Simulation summary

## HfCoZn (Imma)
r²SCAN results
bulk modulus: 136 GPa